DFT results

Q: What does GW (G0W0 from r2SCAN) give for Pb3ZnSe2Te2 [No. 160]?
A: The theoretical bandgap is 0.52 eV.